a-InGaZnO (In:Ga:Zn = 1:3:6), Ga atom (bonded to 4 O; 2.59 Å from the defect) at interstitial H (charge -1; as a hydroxyl; nearest metals Zn at 2.3 Å, Zn at 2.5 Å, Ga at 2.6 Å, Ga at 2.6 Å and Zn at 2.7 Å)
functional: LAK on r2SCAN geometries
remark: such values missed their lab check; a learned potential made the glass; it may ionize in a larger cell; metals trap two of the electrons, and in HSE06 such forms are almost never as stable as charge +1
quadrupole coupling C_Q of ⁷¹Ga: -18.3 MHz